Computed values

compound, symmetry, system, functional, remark, result, lab value
monoclinic Sn2ZrHfS8, #6, -, PBE+D3(BJ), -, mean atomic volume 22.3 A^3/atom, -
orthorhombic TiCrCuS4, #74, -, r²SCAN, -, unit-cell parameter a 6.975 Å; lattice parameter b 7.092 Å; lattice parameter c 9.911 Å; density 3.951 g/cc; average distance from each atom to its closest neighbor 2.303 Å; mean Cu–neighbor distance (4 nearest neighbors) 2.256 Å, "TiCrCuS4 (spinel, Fd-3m): density = 3.93 g/cm³ (X-ray density)"
AsI3, -, "Cd_As defect in a sheet, on 1 of 8 sublattice sites", PBEsol, -, WF 6.16 eV, -
tetragonal PdF4(100) surface, #109, thickness t = 13.2 Å, PBE, -, ionisation energy 8.60 eV, -
TiSi, -, "(100)-oriented slab, ~11 Å thick, outermost Ti replaced by Hf", PBEsol, doubtful, mean density of states in a window of roughly ±0.2 eV centred on E_F 0.592 states/eV per atom, -
trigonal TiGeCSi, #156, "V_C (q = 0) defect, simulation box of 36 atoms", PBEsol, -, mean density of states in a window of roughly ±0.4 eV centred on E_F 0.281 states/eV per atom, -
hcp Rh(10-11) surface, #194, thickness t = 10.3 Å, PBE, doubtful: it includes the strain energy of another functional's geometry, specific surface energy 2.08 J/m², -
rock-salt TiC, -, -, r²SCAN+rVV10, -, mean density of states in a window of roughly ±0.4 eV centred on E_F 0.135 states/eV per atom, -